Computed values

HSE06 (partly with r2SCAN force constants) + T-matrix and Boltzmann transport predicts that Al on Zn's site in ZnInGaO4 (space group R3m) (ordered model, charge +1, no free-carrier scattering, 1e20 defects/cm³) (remark: the same calculation in r2SCAN missed its lab check on dopants that give free carriers; the real, disordered material conducts heat much less well) has an average phonon-defect scattering rate at 1.5 THz due to the mass difference only of 0.15 ns⁻¹.